Relaxed structures from a DFT study of the reaction O-H* + Zr(NEtMe)4 → O-Zr(NEtMe)3* + HNEtMe (first ligand exchange) on amorphous InGaZnO4 with 6.9 OH per nm²

They can include metastable forms, forms that only their symmetry keeps from distorting, and reference structures, such as a clean host or a free molecule. Many lattices were held, and may come from another functional. Learned potentials proposed many of the starting structures, and made any amorphous part.

A slab (12 C, 12 Ga, 46 H, 12 In, 4 N, 55 O, 12 Zn and 1 Zr atoms), relaxed in r2SCAN+rVV10 with the first 49 atoms held:
154
Lattice="10.829 0 0 0.3179 10.7511 0 0 0 32.5" pbc="T T F"
H 6.159 1.301 6.038
H 9.985 6.903 6
O 6.706 1.677 6.732
H 1.831 8.44 6.737
O 10.09 6.826 6.95
O 8.868 9.608 7.05
H 6.772 5.285 7.134
O 2.513 8.651 7.381
H 3.297 10.146 7.561
Zn 3.717 7.121 7.902
Zn 6.086 3.032 8.03
O 6.423 4.947 7.963
O 2.601 5.678 8.016
In 7.698 0.346 8.124
Zn 0.766 6.134 8.088
Ga 9.493 8.29 8.071
O 3.888 10.652 8.162
O 5.386 7.717 8.442
O 4.489 2.702 9.114
O 0.259 7.92 9.051
O 1.716 3.176 9.243
Zn 1.709 9.127 9.236
Ga 4.83 9.322 9.173
O 7.258 2.042 9.269
In 2.622 1.39 9.402
H 9.552 5.044 9.396
O 10.501 5.272 9.447
O 6.345 10.305 9.376
O 8.415 7.617 9.45
In 3.377 4.463 9.578
In 6.727 6.307 9.645
O 9.246 10.389 9.787
O 0.994 0.127 9.881
O 3.435 8.629 10.243
In 5.629 1.426 10.6
O 8.09 4.944 10.619
O 4.987 5.459 10.582
Ga 10.218 0.599 10.681
O 9.913 2.411 10.734
Zn 8.079 2.971 10.749
In 10.23 7.105 10.838
In 7.68 9.351 10.783
In 0.573 3.853 10.89
O 3.678 0.929 11.12
O 2.184 5.177 11.183
Zn 4.381 7.154 11.381
O 6.287 7.765 11.385
O 6.467 2.804 11.964
Zn 2.419 8.977 11.968
O 0.572 8.501 11.878
O 6.576 0.069 11.978
O 1.542 2.35 12.122
O 10.401 5.528 12.219
Zn 5.663 4.582 12.294
O 8.778 8.318 12.421
O 9.971 0.354 12.535
Ga 8.675 4.965 12.451
Ga 2.898 1.2 12.867
O 3.289 7.317 12.908
Ga 7.137 7.549 13.112
Ga 10.281 9.339 13.075
O 8.896 3.26 13.197
O 7.168 5.709 13.22
In 2.269 5.431 13.288
O 3.029 10.115 13.333
In 10.773 2.193 13.475
In 6.545 1.275 13.59
O 4.247 4.618 13.665
O 4.452 1.649 13.889
Zn 4.094 8.618 14.138
O 5.992 8.506 14.212
O 1.654 1.362 14.498
O 0.96 4.059 14.512
Ga 4.725 3.251 14.765
O 10.833 9.612 14.823
O 1.289 6.579 14.873
O 7.462 0.061 15.038
Ga 8.392 3.335 15.008
O 6.587 2.936 15.052
Zn 1.902 10.303 15.181
H 1.854 7.252 15.311
O 8.387 7.889 15.284
O 9.729 2.104 15.497
O 9.098 4.951 15.456
Ga 7.088 9.193 15.541
Zn 9.263 0.279 15.735
O 2.922 8.696 15.734
Ga 0.189 5.289 15.807
In 1.507 2.573 16.151
Zn 10.326 8.356 16.181
O 3.64 3.167 16.299
Ga 8.437 6.401 16.397
H 3.341 8.744 16.6
O 1.413 0.628 17.025
H 3.86 3.787 17.005
O 10.238 6.654 16.967
O 0.697 4.132 17.245
O 6.453 9.09 17.249
O 9.886 9.94 17.336
H 4.538 7.024 17.438
H 2.69 5.473 17.462
O 7.065 6.129 17.521
H 2.042 7.102 17.483
H 0.698 0.353 17.615
H 6.078 9.917 17.57
H 6.651 6.985 17.71
H 7.768 3.084 17.836
H 9.958 2.242 17.876
H 8.974 4.388 17.907
H 9.119 9.784 17.899
C 2.593 6.364 18.093
H 4.056 1.627 18.274
C 3.988 6.913 18.377
C 8.556 3.544 18.454
N 9.634 2.599 18.777
H 3.958 7.892 18.865
H 8.221 1.045 18.989
H 4.56 6.237 19.02
H 5.487 2.14 19.194
C 4.428 1.872 19.273
Zr 0.749 4.245 19.343
N 1.793 6.035 19.26
H 8.097 3.93 19.361
H 3.888 3.967 19.361
H 1.068 8.017 19.391
H 9.856 0.654 19.512
C 9.098 1.442 19.528
H 9.196 6.124 19.802
H 2.017 0.747 19.918
H 4.359 0.974 19.894
N 2.197 2.872 19.863
C 3.644 3.034 19.884
C 1.523 7.236 20.029
C 1.76 1.644 20.5
H 2.436 7.667 20.466
H 0.671 1.644 20.621
C 9.328 5.797 20.841
H 0.838 7.019 20.847
H 3.989 3.178 20.925
N 10.401 4.832 20.944
C 8.706 1.766 20.956
H 7.963 2.565 21.009
H 8.365 5.38 21.182
H 8.27 0.879 21.422
H 9.511 6.704 21.437
H 2.196 1.531 21.507
H 9.567 2.075 21.549
H 0.439 3.476 22.27
C 10.641 4.378 22.303
H 9.688 4.072 22.773
H 1.491 5.654 22.796
C 0.506 5.403 23.199
H 10.755 6.325 23.283
H 0.639 5.002 24.208

A slab (12 C, 12 Ga, 46 H, 12 In, 4 N, 55 O, 12 Zn and 1 Zr atoms), relaxed in r2SCAN+rVV10 with the first 49 atoms held:
154
Lattice="10.829 0 0 0.3179 10.7511 0 0 0 32.5" pbc="T T F"
H 6.159 1.301 6.038
H 9.985 6.903 6
O 6.706 1.677 6.732
H 1.831 8.44 6.737
O 10.09 6.826 6.95
O 8.868 9.608 7.05
H 6.772 5.285 7.134
O 2.513 8.651 7.381
H 3.297 10.146 7.561
Zn 3.717 7.121 7.902
Zn 6.086 3.032 8.03
O 6.423 4.947 7.963
O 2.601 5.678 8.016
In 7.698 0.346 8.124
Zn 0.766 6.134 8.088
Ga 9.493 8.29 8.071
O 3.888 10.652 8.162
O 5.386 7.717 8.442
O 4.489 2.702 9.114
O 0.259 7.92 9.051
O 1.716 3.176 9.243
Zn 1.709 9.127 9.236
Ga 4.83 9.322 9.173
O 7.258 2.042 9.269
In 2.622 1.39 9.402
H 9.552 5.044 9.396
O 10.501 5.272 9.447
O 6.345 10.305 9.376
O 8.415 7.617 9.45
In 3.377 4.463 9.578
In 6.727 6.307 9.645
O 9.246 10.389 9.787
O 0.994 0.127 9.881
O 3.435 8.629 10.243
In 5.629 1.426 10.6
O 8.09 4.944 10.619
O 4.987 5.459 10.582
Ga 10.218 0.599 10.681
O 9.913 2.411 10.734
Zn 8.079 2.971 10.749
In 10.23 7.105 10.838
In 7.68 9.351 10.783
In 0.573 3.853 10.89
O 3.678 0.929 11.12
O 2.184 5.177 11.183
Zn 4.381 7.154 11.381
O 6.287 7.765 11.385
O 6.467 2.804 11.964
Zn 2.419 8.977 11.968
O 0.552 8.522 11.882
O 6.562 0.056 11.985
O 1.539 2.337 12.114
O 10.398 5.537 12.205
Zn 5.664 4.562 12.296
Ga 8.675 4.982 12.438
O 9.958 0.342 12.54
O 8.754 8.313 12.496
Ga 2.891 1.197 12.888
O 3.319 7.33 12.911
Ga 7.088 7.542 13.066
Ga 10.284 9.333 13.129
O 8.911 3.309 13.211
O 7.17 5.711 13.225
In 2.313 5.43 13.266
O 3.026 10.115 13.336
In 10.761 2.182 13.458
In 6.539 1.235 13.618
O 4.286 4.639 13.696
O 4.449 1.663 13.902
Zn 4.088 8.632 14.176
O 6.006 8.362 14.287
O 1.624 1.361 14.515
O 0.952 4.076 14.452
O 1.204 6.638 14.662
Ga 4.747 3.255 14.804
O 10.745 9.573 14.908
O 6.623 2.892 15.019
Ga 8.412 3.407 15.018
O 7.746 10.699 15.05
H 1.692 7.323 15.159
Zn 1.855 10.316 15.248
O 9.726 2.134 15.467
O 9.078 5.058 15.534
H 5.93 5.967 15.476
Zn 9.206 0.32 15.736
Ga 0.169 5.36 15.661
Ga 6.927 9.172 15.693
O 2.921 8.736 15.766
O 8.238 7.906 16.04
In 1.398 2.623 16.153
O 3.6 3.238 16.304
O 6.223 5.648 16.342
Zn 10.135 8.417 16.416
H 3.495 8.901 16.53
Ga 7.977 6.156 16.599
H 3.731 4.062 16.792
H 2.76 6.275 16.939
O 10.738 6.735 17.019
O 5.667 9.451 16.99
O 1.386 0.701 17.067
O 0.64 4.264 17.182
H 5.555 10.393 17.158
H 7.05 3.559 17.342
O 9.891 10.133 17.427
H 0.612 0.458 17.597
H 4.294 5.83 17.74
C 3.277 6.216 17.9
H 8.7 3.255 17.958
H 9.179 10.128 18.074
C 7.669 3.486 18.242
H 3.369 7.233 18.287
H 2.321 4.498 18.398
N 8.414 5.867 18.493
H 1.357 8.332 18.492
H 10.539 2.423 18.569
H 7.292 2.639 18.823
N 2.481 5.403 18.839
Zr 10.861 5.631 18.778
H 6.952 7.38 18.934
H 8.641 7.943 18.884
C 7.594 4.766 19.054
H 6.544 5.092 19.117
H 4.632 3.765 19.25
C 7.992 7.114 19.177
C 1.035 8.494 19.529
H 0.352 9.361 19.496
C 10.592 2.531 19.654
H 2.782 9.703 19.906
H 0.621 1.933 20.01
H 3.212 2.998 19.981
N 10.741 3.926 20.015
N 0.3 7.316 19.97
H 9.684 2.067 20.071
C 3.929 3.82 20.087
H 7.935 4.579 20.081
C 3.203 5.155 20.109
H 3.909 5.977 20.264
H 8.062 6.998 20.265
C 2.247 8.871 20.376
H 2.939 8.03 20.473
H 2.491 5.186 20.937
H 4.492 3.66 21.011
C 10.548 7.499 21.283
H 9.963 8.434 21.332
H 1.959 9.186 21.382
C 0.131 4.067 21.45
H 9.863 6.681 21.531
H 0.488 5.081 21.666
H 0.948 3.389 21.761
H 8.941 4.512 22.12
H 0.469 7.543 22.088
H 9.338 2.79 22.154
C 9.738 3.792 22.326
H 9.999 3.87 23.385

A slab (12 C, 12 Ga, 46 H, 12 In, 4 N, 55 O, 12 Zn and 1 Zr atoms), relaxed in r2SCAN+rVV10 with the first 49 atoms held:
154
Lattice="10.829 0 0 0.3179 10.7511 0 0 0 32.5" pbc="T T F"
H 6.159 1.301 6.038
H 9.985 6.903 6
O 6.706 1.677 6.732
H 1.831 8.44 6.737
O 10.09 6.826 6.95
O 8.868 9.608 7.05
H 6.772 5.285 7.134
O 2.513 8.651 7.381
H 3.297 10.146 7.561
Zn 3.717 7.121 7.902
Zn 6.086 3.032 8.03
O 6.423 4.947 7.963
O 2.601 5.678 8.016
In 7.698 0.346 8.124
Zn 0.766 6.134 8.088
Ga 9.493 8.29 8.071
O 3.888 10.652 8.162
O 5.386 7.717 8.442
O 4.489 2.702 9.114
O 0.259 7.92 9.051
O 1.716 3.176 9.243
Zn 1.709 9.127 9.236
Ga 4.83 9.322 9.173
O 7.258 2.042 9.269
In 2.622 1.39 9.402
H 9.552 5.044 9.396
O 10.501 5.272 9.447
O 6.345 10.305 9.376
O 8.415 7.617 9.45
In 3.377 4.463 9.578
In 6.727 6.307 9.645
O 9.246 10.389 9.787
O 0.994 0.127 9.881
O 3.435 8.629 10.243
In 5.629 1.426 10.6
O 8.09 4.944 10.619
O 4.987 5.459 10.582
Ga 10.218 0.599 10.681
O 9.913 2.411 10.734
Zn 8.079 2.971 10.749
In 10.23 7.105 10.838
In 7.68 9.351 10.783
In 0.573 3.853 10.89
O 3.678 0.929 11.12
O 2.184 5.177 11.183
Zn 4.381 7.154 11.381
O 6.287 7.765 11.385
O 6.467 2.804 11.964
Zn 2.419 8.977 11.968
O 0.554 8.521 11.881
O 6.562 0.057 11.984
O 1.54 2.336 12.112
O 10.398 5.538 12.205
Zn 5.663 4.563 12.296
Ga 8.674 4.981 12.438
O 9.958 0.341 12.54
O 8.756 8.312 12.493
Ga 2.892 1.196 12.888
O 3.318 7.329 12.91
Ga 7.091 7.542 13.065
Ga 10.285 9.332 13.128
O 8.911 3.309 13.214
O 7.171 5.711 13.225
In 2.312 5.43 13.268
O 3.03 10.114 13.336
In 10.76 2.181 13.456
In 6.541 1.237 13.617
O 4.286 4.638 13.696
O 4.45 1.663 13.904
Zn 4.089 8.629 14.176
O 6.007 8.367 14.281
O 0.949 4.077 14.449
O 1.623 1.357 14.51
O 1.21 6.637 14.675
Ga 4.749 3.255 14.806
O 10.751 9.566 14.906
O 6.624 2.89 15.024
Ga 8.413 3.401 15.022
O 7.758 10.701 15.043
H 1.703 7.317 15.175
Zn 1.86 10.311 15.245
H 5.908 5.986 15.448
O 9.729 2.13 15.469
O 9.073 5.051 15.55
Zn 9.22 0.313 15.734
Ga 0.17 5.36 15.664
Ga 6.935 9.176 15.683
O 2.919 8.723 15.763
O 8.243 7.902 16.01
In 1.406 2.619 16.147
O 3.599 3.237 16.304
O 6.198 5.662 16.313
Zn 10.143 8.404 16.41
H 3.485 8.882 16.534
Ga 7.951 6.161 16.581
H 3.709 4.073 16.776
H 2.765 6.181 16.956
O 10.733 6.728 17.036
O 5.684 9.448 16.989
O 1.398 0.693 17.055
O 0.639 4.256 17.174
H 5.565 10.389 17.159
H 6.932 3.62 17.383
O 9.894 10.116 17.424
H 0.634 0.456 17.601
H 4.272 5.714 17.799
C 3.265 6.138 17.927
H 8.553 3.258 18.035
H 9.164 10.11 18.052
C 7.53 3.543 18.296
H 3.391 7.164 18.276
H 10.41 2.425 18.397
H 2.279 4.461 18.489
N 8.369 5.898 18.485
Zr 10.784 5.575 18.768
H 8.682 7.971 18.825
H 1.536 8.173 18.825
H 7.108 2.73 18.895
N 2.428 5.39 18.883
H 6.971 7.479 18.892
C 7.506 4.845 19.074
H 6.47 5.216 19.126
C 8 7.178 19.14
C 10.533 2.454 19.481
H 4.615 3.838 19.46
H 0.598 1.858 19.735
H 10.753 9.882 19.757
H 9.668 1.929 19.916
N 10.667 3.821 19.948
C 1.264 8.179 19.887
H 1.629 10.297 19.944
H 3.177 3.055 20.135
H 7.836 4.673 20.108
N 0.253 7.152 20.092
C 3.1 5.213 20.19
H 8.074 7.086 20.229
C 3.864 3.901 20.254
H 3.77 6.064 20.345
C 0.85 9.598 20.263
H 2.183 7.931 20.452
H 2.347 5.251 20.981
H 4.375 3.785 21.213
H 0.714 9.72 21.341
C 10.912 3.827 21.386
C 10.488 7.191 21.409
H 9.79 6.356 21.546
H 0.903 3.121 21.617
H 9.912 8.111 21.585
H 0.444 4.815 21.692
H 9.302 2.486 21.998
H 8.904 4.205 22.121
H 0.413 7.12 22.215
C 9.704 3.47 22.251
H 9.981 3.455 23.309

A slab (12 C, 12 Ga, 46 H, 12 In, 4 N, 55 O, 12 Zn and 1 Zr atoms), relaxed in r2SCAN+rVV10 with the first 49 atoms held:
154
Lattice="10.829 0 0 0.3179 10.7511 0 0 0 32.5" pbc="T T F"
H 6.159 1.301 6.038
H 9.985 6.903 6
O 6.706 1.677 6.732
H 1.831 8.44 6.737
O 10.09 6.826 6.95
O 8.868 9.608 7.05
H 6.772 5.285 7.134
O 2.513 8.651 7.381
H 3.297 10.146 7.561
Zn 3.717 7.121 7.902
Zn 6.086 3.032 8.03
O 6.423 4.947 7.963
O 2.601 5.678 8.016
In 7.698 0.346 8.124
Zn 0.766 6.134 8.088
Ga 9.493 8.29 8.071
O 3.888 10.652 8.162
O 5.386 7.717 8.442
O 4.489 2.702 9.114
O 0.259 7.92 9.051
O 1.716 3.176 9.243
Zn 1.709 9.127 9.236
Ga 4.83 9.322 9.173
O 7.258 2.042 9.269
In 2.622 1.39 9.402
H 9.552 5.044 9.396
O 10.501 5.272 9.447
O 6.345 10.305 9.376
O 8.415 7.617 9.45
In 3.377 4.463 9.578
In 6.727 6.307 9.645
O 9.246 10.389 9.787
O 0.994 0.127 9.881
O 3.435 8.629 10.243
In 5.629 1.426 10.6
O 8.09 4.944 10.619
O 4.987 5.459 10.582
Ga 10.218 0.599 10.681
O 9.913 2.411 10.734
Zn 8.079 2.971 10.749
In 10.23 7.105 10.838
In 7.68 9.351 10.783
In 0.573 3.853 10.89
O 3.678 0.929 11.12
O 2.184 5.177 11.183
Zn 4.381 7.154 11.381
O 6.287 7.765 11.385
O 6.467 2.804 11.964
Zn 2.419 8.977 11.968
O 0.555 8.514 11.887
O 6.563 0.056 11.988
O 1.54 2.334 12.109
O 10.399 5.54 12.209
Zn 5.66 4.559 12.293
Ga 8.677 4.977 12.438
O 9.965 0.338 12.543
O 8.757 8.311 12.494
Ga 2.896 1.204 12.888
O 3.308 7.325 12.906
Ga 7.093 7.539 13.059
Ga 10.287 9.33 13.13
O 8.911 3.297 13.199
O 7.173 5.709 13.22
In 2.305 5.428 13.275
O 3.031 10.12 13.329
In 10.767 2.182 13.459
In 6.53 1.232 13.624
O 4.285 4.643 13.694
O 4.449 1.685 13.904
Zn 4.089 8.629 14.159
O 6.006 8.358 14.273
O 0.942 4.074 14.438
O 1.628 1.363 14.515
O 1.238 6.623 14.738
Ga 4.762 3.277 14.816
O 10.742 9.545 14.913
O 6.628 2.878 15.043
Ga 8.413 3.383 15.005
O 7.745 10.69 15.055
H 1.742 7.299 15.232
Zn 1.86 10.312 15.241
H 5.862 6.008 15.352
O 9.718 2.113 15.467
O 9.068 5.045 15.503
Zn 9.21 0.295 15.741
Ga 0.162 5.345 15.675
Ga 6.907 9.171 15.688
O 2.942 8.741 15.753
O 8.208 7.9 16.061
In 1.418 2.612 16.164
O 6.144 5.666 16.211
O 3.613 3.212 16.312
Zn 10.116 8.382 16.416
Ga 7.907 6.13 16.515
H 3.547 8.928 16.488
H 3.831 3.907 16.944
O 5.617 9.454 16.954
O 1.405 0.679 17.055
O 10.65 6.695 17.086
H 5.523 10.394 17.145
O 0.641 4.245 17.163
O 9.948 10.107 17.424
H 0.616 0.433 17.562
H 2.212 5.4 17.774
H 2.239 7.721 17.797
H 6.541 4.38 18.043
H 8.092 3.548 18.066
H 9.293 10.112 18.128
H 10.058 2.469 18.233
H 3.879 7.137 18.15
N 8.242 5.616 18.384
C 2.846 7.18 18.522
C 7.505 4.329 18.568
N 2.277 5.836 18.696
Zr 10.648 5.518 18.799
H 6.516 6.773 18.913
H 8.056 7.653 18.92
H 4.114 4.825 19.023
H 0.475 8.543 19.141
C 7.586 6.695 19.16
C 10.276 2.394 19.302
H 0.288 1.689 19.423
C 3.136 4.957 19.516
H 2.832 7.721 19.467
H 2.647 3.978 19.557
H 9.398 1.931 19.784
N 10.598 3.695 19.849
H 6.822 2.917 20.032
C 7.255 3.922 20.01
C 10.873 8.384 20.135
H 7.679 6.539 20.237
H 9.937 8.978 20.16
N 10.548 6.976 20.284
H 6.548 4.593 20.504
H 8.187 3.906 20.579
C 3.365 5.501 20.915
H 4.039 6.362 20.906
H 1.288 9.971 20.916
H 1.269 2.957 21.12
C 0.357 3.581 21.177
C 0.984 8.957 21.194
H 1.885 8.344 21.295
H 2.422 5.814 21.37
H 0.691 4.572 21.506
H 3.816 4.732 21.546
H 9.494 5.702 21.586
C 9.961 6.692 21.58
H 9.176 7.426 21.827
H 9.955 1.978 21.997
H 0.505 9.011 22.175
C 10.284 2.987 22.259
H 9.393 3.599 22.425
H 10.692 6.714 22.404
H 10.829 2.922 23.205

A slab (12 C, 12 Ga, 46 H, 12 In, 4 N, 55 O, 12 Zn and 1 Zr atoms), relaxed in r2SCAN+rVV10 with the first 49 atoms held:
154
Lattice="10.829 0 0 0.3179 10.7511 0 0 0 32.5" pbc="T T F"
H 6.159 1.301 6.038
H 9.985 6.903 6
O 6.706 1.677 6.732
H 1.832 8.44 6.737
O 10.09 6.826 6.95
O 8.868 9.608 7.05
H 6.772 5.285 7.134
O 2.513 8.651 7.381
H 3.297 10.146 7.561
Zn 3.717 7.121 7.902
Zn 6.086 3.032 8.03
O 6.423 4.947 7.963
O 2.601 5.678 8.016
In 7.698 0.346 8.124
Zn 0.766 6.134 8.088
Ga 9.493 8.29 8.071
O 3.888 10.652 8.162
O 5.386 7.717 8.442
O 4.489 2.702 9.114
O 0.259 7.92 9.051
O 1.716 3.176 9.243
Zn 1.709 9.127 9.236
Ga 4.83 9.322 9.173
O 7.258 2.042 9.269
In 2.622 1.39 9.402
H 9.552 5.044 9.396
O 10.501 5.272 9.447
O 6.345 10.305 9.376
O 8.415 7.617 9.45
In 3.377 4.463 9.578
In 6.727 6.307 9.645
O 9.246 10.39 9.787
O 0.994 0.127 9.881
O 3.435 8.628 10.243
In 5.629 1.426 10.6
O 8.09 4.944 10.619
O 4.987 5.459 10.582
Ga 10.218 0.599 10.681
O 9.913 2.411 10.734
Zn 8.079 2.971 10.749
In 10.23 7.105 10.838
In 7.68 9.351 10.783
In 0.573 3.853 10.89
O 3.678 0.929 11.12
O 2.184 5.177 11.183
Zn 4.381 7.154 11.381
O 6.286 7.765 11.385
O 6.467 2.804 11.964
Zn 2.419 8.978 11.968
O 0.551 8.52 11.882
O 6.574 0.061 11.981
O 1.529 2.357 12.136
O 10.409 5.548 12.218
Zn 5.679 4.572 12.282
Ga 8.68 4.991 12.437
O 9.959 0.354 12.538
O 8.747 8.317 12.504
Ga 2.887 1.189 12.868
O 3.307 7.33 12.905
Ga 7.077 7.543 13.082
Ga 10.278 9.346 13.113
O 8.926 3.33 13.218
O 7.179 5.712 13.237
In 2.294 5.443 13.283
O 3.025 10.11 13.331
In 10.762 2.19 13.501
In 6.557 1.229 13.618
O 4.267 4.627 13.643
O 4.459 1.635 13.863
Zn 4.082 8.627 14.173
O 5.994 8.39 14.281
O 1.651 1.349 14.496
O 0.975 4.076 14.542
Ga 4.744 3.241 14.722
O 1.305 6.616 14.8
O 10.751 9.599 14.884
O 6.609 2.935 14.987
Ga 8.407 3.397 15.024
O 7.699 10.717 15.103
Zn 1.858 10.313 15.233
H 1.822 7.307 15.267
O 9.691 2.097 15.451
O 9.113 4.936 15.696
Ga 6.88 9.171 15.727
Zn 9.176 0.303 15.756
Ga 0.2 5.387 15.767
O 2.893 8.724 15.753
In 1.65 2.621 16.12
O 8.179 7.943 16.119
H 6.082 5.493 16.16
O 3.724 3.275 16.27
Zn 10.151 8.451 16.358
H 3.442 8.88 16.536
Ga 8.434 6.25 16.897
O 6.603 5.48 16.972
O 10.367 6.696 16.975
O 5.589 9.463 16.996
O 1.492 0.74 17.077
H 4.276 3.321 17.109
H 6.035 1.621 17.176
O 1.034 4.32 17.182
H 5.468 10.404 17.165
O 10.013 10.153 17.428
H 0.676 0.529 17.557
H 3.896 5.914 17.598
H 7.214 2.77 17.754
H 4.242 7.631 17.828
H 1.758 7.018 17.88
H 0.572 4.323 18.025
C 6.329 2.196 18.068
H 9.34 10.112 18.114
H 9.45 3.76 18.222
H 3.714 1.666 18.302
C 3.859 6.732 18.335
N 5.273 3.079 18.545
H 6.651 1.482 18.846
C 2.41 6.946 18.753
H 7.251 7.986 18.813
N 8.201 6.083 18.896
H 2.724 3.896 18.996
C 4.166 2.292 19.092
Zr 6.126 4.97 19.087
H 9.013 8.041 19.094
H 10.283 5.999 19.184
C 9.474 3.992 19.295
C 8.086 7.494 19.324
H 2.293 7.868 19.331
H 2.056 6.112 19.368
N 4.753 6.404 19.448
C 9.381 5.488 19.55
C 3.101 3.168 19.721
H 10.401 3.58 19.712
H 4.545 1.572 19.836
H 8.648 3.462 19.779
H 2.263 2.555 20.064
H 4.809 8.384 20.167
H 7.927 7.577 20.407
C 4.683 7.353 20.538
H 3.501 3.725 20.574
H 9.322 5.671 20.629
H 5.898 2.414 20.843
N 6.614 4.379 21.046
H 3.726 7.306 21.073
H 5.472 7.159 21.267
C 6.372 3.053 21.584
H 7.38 6.222 21.652
H 7.297 2.549 21.904
C 7.108 5.26 22.096
H 9.094 4.361 22.256
H 5.71 3.092 22.466
H 6.29 5.477 22.809
C 8.299 4.739 22.905
H 8.713 5.545 23.517
H 8.008 3.932 23.58

A slab (9 C, 12 Ga, 37 H, 12 In, 3 N, 55 O, 12 Zn and 1 Zr atoms), relaxed in r2SCAN+rVV10 with the first 49 atoms held:
141
Lattice="10.829 0 0 0.3179 10.7511 0 0 0 32.5" pbc="T T F"
H 6.159 1.301 6.038
H 9.985 6.903 6
O 6.706 1.677 6.732
H 1.831 8.44 6.737
O 10.09 6.826 6.95
O 8.868 9.608 7.05
H 6.772 5.285 7.134
O 2.513 8.651 7.381
H 3.297 10.146 7.561
Zn 3.717 7.121 7.902
Zn 6.086 3.032 8.03
O 6.423 4.947 7.963
O 2.601 5.678 8.016
In 7.698 0.346 8.124
Zn 0.766 6.134 8.088
Ga 9.493 8.29 8.071
O 3.888 10.652 8.162
O 5.386 7.717 8.442
O 4.489 2.702 9.114
O 0.259 7.92 9.051
O 1.716 3.176 9.243
Zn 1.709 9.127 9.236
Ga 4.83 9.322 9.173
O 7.258 2.042 9.269
In 2.622 1.39 9.402
H 9.552 5.044 9.396
O 10.501 5.272 9.447
O 6.345 10.305 9.376
O 8.415 7.617 9.45
In 3.377 4.463 9.578
In 6.727 6.307 9.645
O 9.246 10.389 9.787
O 0.994 0.127 9.881
O 3.435 8.629 10.243
In 5.629 1.426 10.6
O 8.09 4.944 10.619
O 4.987 5.459 10.582
Ga 10.218 0.599 10.681
O 9.913 2.411 10.734
Zn 8.079 2.971 10.749
In 10.23 7.105 10.838
In 7.68 9.351 10.783
In 0.573 3.853 10.89
O 3.678 0.929 11.12
O 2.184 5.177 11.183
Zn 4.381 7.154 11.381
O 6.287 7.765 11.385
O 6.467 2.804 11.964
Zn 2.419 8.977 11.968
O 0.564 8.511 11.883
O 6.579 0.067 11.981
O 1.532 2.309 12.088
O 10.392 5.535 12.212
Zn 5.661 4.571 12.305
Ga 8.667 4.973 12.442
O 9.953 0.349 12.533
O 8.763 8.319 12.454
Ga 2.897 1.194 12.875
O 3.313 7.323 12.917
Ga 7.108 7.547 13.091
Ga 10.278 9.339 13.098
O 8.898 3.285 13.209
O 7.165 5.713 13.224
In 2.302 5.438 13.266
O 3.033 10.109 13.345
In 10.773 2.18 13.455
In 6.557 1.265 13.601
O 4.251 4.601 13.679
O 4.466 1.634 13.881
O 6.015 8.479 14.249
Zn 4.101 8.623 14.171
O 0.963 4.058 14.404
O 1.662 1.389 14.505
O 1.196 6.633 14.744
Ga 4.709 3.222 14.786
O 10.814 9.641 14.847
O 6.593 2.94 15.043
Ga 8.393 3.355 15.015
O 7.469 0.047 15.062
H 1.742 7.314 15.205
Zn 1.888 10.336 15.203
O 9.755 2.143 15.478
O 9.095 4.98 15.506
O 8.451 7.909 15.463
Ga 0.178 5.288 15.623
Ga 7.101 9.179 15.588
O 2.822 8.655 15.695
Zn 9.263 0.333 15.769
In 1.457 2.612 16.171
O 3.619 3.117 16.306
Zn 10.308 8.428 16.255
Ga 8.479 6.392 16.529
H 3.147 8.592 16.601
H 3.298 6.104 16.711
H 3.753 3.847 16.926
O 1.378 0.67 17.021
O 10.338 6.666 17.019
O 0.82 4.343 17.134
O 6.345 9.039 17.242
O 9.923 10.026 17.389
H 4.864 5.817 17.516
H 0.652 0.424 17.611
O 7.071 6.174 17.607
H 6.001 9.863 17.598
C 3.792 5.965 17.681
H 6.683 7.057 17.736
H 9.197 9.935 18.015
H 3.383 5.065 18.165
H 3.952 8.067 18.151
C 3.53 7.146 18.6
Zr 0.735 5.751 18.729
N 2.118 7.301 18.888
H 2.134 9.422 18.961
H 0.534 2.631 19.076
H 9.582 7.972 19.147
H 2.227 2.253 19.431
H 4.106 7.014 19.536
H 8.483 3.768 19.649
C 1.856 8.55 19.578
H 8.138 7.131 19.712
C 1.352 2.828 19.777
H 0.795 8.647 19.827
N 1.595 4.25 19.883
C 9.198 7.314 19.936
N 9.978 6.092 20.007
H 4.377 4.43 20.14
H 7.418 5.061 20.194
C 8.221 4.391 20.511
H 2.424 8.623 20.521
H 1.053 2.398 20.749
H 9.254 7.877 20.882
H 3.849 2.969 20.988
C 3.832 4.061 21.014
C 2.402 4.601 21.043
C 9.447 5.162 20.996
H 2.435 5.695 21.125
H 7.833 3.74 21.301
H 10.238 4.454 21.261
H 4.377 4.378 21.908
H 9.192 5.715 21.916
H 1.907 4.238 21.963
